Simulation summary

Sn2BaS3 (C2/c) was studied in r2SCAN+rVV10, where its crystallographic density Dx equals 4.59 g cm⁻³. Measurements on Sn2BaS3 (β, orthorhombic) find a density of 4.819 g/cm³ (powder, experimental, below X-ray density).